Simulation summary

- TiZr₂SrBa₂O₉ (space group No. 164): DFT-HSE06 calculated minimum vertical band gap 4.377 eV, hole conductivity effective mass (directional harmonic mean) 1.183 m₀
- PbCdMg₃SeTe₄ (space group No. 8): DFT-r2SCAN formation energy per atom -0.85 eV per atom
- AlAuV₄Ge₂ (space group No. 187): AM05 average DOS within approximately ±0.2 eV of the Fermi level 1.038 states/eV per atom
- HgZnCuBSe₄ (space group No. 82): mBJ calculated minimum vertical band gap 0.860 eV
- Al₄Ni₅Mn (space group No. 123): DFT (LDA) magnetic moment per atom 0.41 Bohr magnetons per atom
- tetragonal PdS, +2.4% uniaxial strain along [100], other dimensions held: DFT-PBEsol strain-induced change in total energy 5.123 meV atom⁻¹, σ (uniaxial, tension positive) 4.120 GPa
- Ni₂Mo₃Ru₃ (space group No. 99): DFT-PBEsol formation energy per atom 0.05 eV per atom
- AgGaS2 (space group R-3m): r2SCAN+rVV10 CBM effective mass 0.32 m₀
- Nb2WSi3C6 (space group P3m1): HSE12s average DOS within approximately ±0.4 eV of the Fermi level 0.216 states/eV per atom
- AgLiIn2Te4 (space group P1): revM06 (remark: doubtful: it includes the strain energy of another functional's geometry) E − E(I4̄ ordering) 41.27 meV atom⁻¹
- diaboleite (H₄Pb₂CuO₄Cl₂): DFT-PBEsol maximum site-projected spin moment 0.603 μB, median photon energy of the optical transitions 6.600 eV
- AgHgPS2O2 (space group C2): DFT-r2SCAN hole conductivity effective mass (directional harmonic mean) 0.779 m₀
- TaS₂, isolated sheet: DFT-r2SCAN min. optical phonon freq. at Γ (imag. as negative) 218.6 1/cm
- CaP₄ (space group No. 14): DFT-r2SCAN CBM effective mass 0.83 m₀
- Sn₅SSe₄ (space group No. 12): SevenNet-0 (machine-learned potential) formation energy per atom -0.43 eV per atom
- Sn₃Mg₃Se₂Te₄ (space group No. 12), +3% uniaxial strain along [001]: DFT-r2SCAN mean atomic volume 28.6 Å3/atom